Formula; Space group; Functional; ΔEf [eV atom⁻¹]
Heusler LiPd2Ga; Fm-3m; PBEsol; -0.70